First-principles data

An In atom (bonded to 4 O at 2.06 to 2.49 Å and 1 N at 2.17 Å; bonded to the added N; 6.0 Å into the amorphous InGa3Zn2O8 from the interface) at an O vacancy with added N (charge 0; spin moment 1 μB; 6.4 Å into the amorphous InGa3Zn2O8 from the interface) in a stack of HfO2 on InGa3Zn2O8 (both amorphous) was studied in r2SCAN ΔSCF on HSE06 geometries (remark: atoms' shifts narrowly missed their lab check; one small model of the interface; the mean of any spin-split line), where its In 3d chemical shift from the average binding energy in the bulk-like region of the amorphous InGa3Zn2O8 in the absence of the defect equals 0.00 eV.
Within HSE06 ΔSCF on r2SCAN geometries, an In atom (neighbours O at 2.05, 2.07, 2.11 and 2.31 Å; H at 1.88 Å; nearest metal Ga at 3.12 Å; 1.88 Å from the defect) at an O vacancy holding one H (charge +1; as H on metal; the missing O was bonded to 4 In; nearest metals In at 2.0 Å, In at 2.3 Å, In at 2.5 Å, In at 2.7 Å and In at 3.6 Å) in a-InGaZnO (In:Ga:Zn = 2:1:1) (remark: not checked against measurements; a learned potential made the glass; without the cell's charged background, about 0.2 eV higher per unit of positive charge) is found to have a ΔBE(In 3d) relative to the In mean in the defect-free film of 0.14 eV.